Simulation summary

Crystal  System  Functional  Remark  Result
O-vacancy defect near the interface of an amorphous Y2O3 film on amorphous SiO2  d = 5.6 Å from interface 1 into a-SiO2, local coordination 2 × Si  HSE06  one site in one model; this method missed its lab check  isotropic Si-29 hyperfine coupling of the atom with the most spin (charge state +1) -1232.4 MHz
regular Si-Si bond with added OH near the interface of nitrided SiO2 on Si(001)  d_int = 1.2 Å (in Si, from interface #1)  HSE06  one site in one model; its rebonding leaves an atom further out short of a bond; the defect moves or rebonds away from this site; this method missed its lab check  isotropic Si-29 hyperfine coupling of the atom with the most spin (charge state 0) -122.3 MHz
Si vacancy near the SiO2/Si0.75Ge0.25(110) interface (Si0.75Ge0.25 strained to Si)  0.8 Å deep in Si0.75Ge0.25 from interface 1, site coordinated by 1 O and 3 Si  HSE06  one site in one model; this method missed its lab check  isotropic Si-29 hyperfine coupling of the atom with the most spin (charge state -1) -459.1 MHz
V_Si near the interface of HfO2 over SiO2 on Si(110)  0.8 Å into the Si from interface 1, the upper (110) face of Si against SiO2, at a site bonded to 1 O + 3 Si  HSE06  one site in one model; this method missed its lab check  isotropic Si-29 hyperfine coupling of the atom with the most spin (charge state +1) -232.4 MHz
an N vacancy near the interface of Si3N4 on the polar faces of Al0.25Ga0.75N  5.5 Å into the amorphous Si3N4 from interface 1, the metal face, (0001), of Al0.25Ga0.75N against Si3N4, at a site bonded to 3 Si  HSE06  one site in one model; the defect moves or rebonds away from this site; this method missed its lab check  isotropic Si-29 hyperfine coupling of the atom with the most spin (charge state 0) -367.6 MHz
B_Si–H complex near the Si(001)/HfO2 interface  d = 8.6 Å into Si, interface 1: upper Si(001)/HfO2  HSE06  one site in one model; this method missed its lab check  isotropic Si-29 hyperfine coupling of the atom with the most spin (charge state -1) -176.4 MHz
C_i near the SiO2/4H-SiC(1-100) interface  0.9 Å into the 4H-SiC from interface 1, bonded to 3 C at charge +2, bonded to 3 C + 1 Si at charge -2  HSE06  one site in one model; the defect moves or rebonds away from this site; this method missed its lab check  isotropic Si-29 hyperfine coupling of the atom with the most spin (charge state +1) -995.3 MHz
Si on Hf's site near the interface of monoclinic HfO2(001) on amorphous SiO2  5.8 Å from interface 1 on the m-HfO2 side, 7-fold O-coordinated site  HSE06  one site in one model; this method missed its lab check  isotropic Si-29 hyperfine coupling of the atom with the most spin (charge state -1) -1691.6 MHz
O-vacancy defect near the interface of an amorphous La2O3 film on amorphous SiO2  distance to interface 2 = 1.5 Å, in a-SiO2, nearest neighbors 1 × La, 2 × Si  HSE06  one site in one model; this method missed its lab check  isotropic Si-29 hyperfine coupling of the atom with the most spin (charge state +1) -843.0 MHz
a Si vacancy near the interface of HfO2/SiO2 on Si0.75Ge0.25(001) strained to Si  3.1 Å into the Si0.75Ge0.25 from interface 4, the lower (001) face of Si0.75Ge0.25 against SiO2, at a site bonded to 2 Ge + 2 Si  HSE06  one site in one model; this method missed its lab check  isotropic Si-29 hyperfine coupling of the atom with the most spin (charge state +1) -243.3 MHz